Calculated properties

We ran B2GP-PLYP-D3(BJ)//ωB97X-D3(BJ) on the gas-phase dissociative electron attachment e⁻ + HfCp2Cl2 → HfCpCl2⁻ + Cp (remark: not checked against measurements; a ground state's spin is unsure) and found that its thermochemical threshold Eth(0 K) is 3.40 eV.

When the etch step (*O)Si(CH3)3 + HF(g) → (*O)SiF(CH3)2 + CH4(g) (HF replacing CH3) on α-cristobalite SiO₂(101) with surface densities of 2.4 × 10^14 cm⁻² OSiMe3 and 2.4 × 10^14 cm⁻² OH (surface area of 1.63 nm² per cell) is calculated with ωB97M-V//r2SCAN+rVV10 with a CCSD(T) cluster correction (remark: r2SCAN+rVV10 missed its lab check on barriers), the intrinsic activation energy (relative to the adsorbed reactant) is 1.86 eV, the energy of the transition state relative to the isolated reactants is 1.51 eV and the transition-state energy relative to the adsorbed products is 3.43 eV.

We ran HSE06 on r2SCAN+rVV10 geometries on indium-doped AlN, rocksalt phase, doping level 8.33% of cation sites (cell and ions relaxed to zero stress, single Al₄₄In₄N₄₈ SQS cell) (remark: the same calculation in r2SCAN+rVV10 missed its lab check) and found that its energy relative to the wurtzite phase is 395.5 meV per formula unit.

We ran PBEsol (partly with r2SCAN force constants) + T-matrix and Boltzmann transport on substitutional Sb on the Zn site in GaInZnO₄ (R3m, #160) (ordered structure, +3 charge state, defect concentration 1×10²⁰ cm⁻³, electron-phonon scattering neglected) (remark: the same calculation in r2SCAN missed its lab check on dopants that give free carriers; the defect's scattering is probably a little low; the real, disordered material conducts heat much less well) and found that its lattice thermal conductivity perpendicular to the c axis at 300 K is 18.7 W/(m·K) and its κL ∥ c at 300 K is 14.7 W/(m·K).

We ran r2SCAN on r2SCAN+rVV10 geometries on a surface Al atom (bonded to 6 Ru and 2 Al, and to O of the adsorbate; level with the adsorbate-free surface's top heavy atom; one of 2 alike) beside reacted H2O2 (split into 2 × OH (on Al and Ru)) on bare RuAl(110) (coverage 1.00 per nm²) (remark: other products may be lower) and found that its Al Bader charge (ground state) is 1.99 e and its Al Bader charge (core-hole state, incl. hole charge) is 0.83 e.

We ran ωB97M-V//ωB97X-D3(BJ) on dissociative electron attachment to gas-phase CFCl₃ yielding CFCl₂⁻ + Cl (remark: not checked against measurements) and found that its thermochemical threshold Eth(0 K) is 1.17 eV.

When a surface O atom (bonded to H and Al, and to Hf of the adsorbate; donating an H bond to O; level with the adsorbate-free surface's top heavy atom) beside the adsorbed product of the step O-H* + HfCl4 → O-HfCl3* + HCl on AlN(101̄0) fully covered with Al-OH and N-H groups (one OH per top Al, one H per top N) (adsorption density 1.08 nm⁻²) is calculated with r2SCAN on r2SCAN+rVV10 geometries (remark: the surface is metastable, as it has a lower form; the product may have lower forms), the O Bader charge (ground state) is -1.49 e and the O Bader charge (core-hole state, incl. hole charge) is -0.90 e.

When substitutional As on the Hf site in baddeleyite-type HfO₂ (charge -2, spin 1/2, about C1 symmetry, nucleus: O with 1 As at 1.86 Å and 2 Hf at 2.02 to 2.16 Å, 1.86 Å from the atom with the most spin) is calculated with HSE06 (remark: this charge is never the stable one), the p-projected spin magnetization within the atom's PAW sphere is 0.034 electrons.